DFT results

Measurements on PbCrO4 (P21/c) find a band gap of 2.3 eV. DFT-LDA gives PbCrO4 in Cmmm a calculated band gap E_g of 0.00 eV.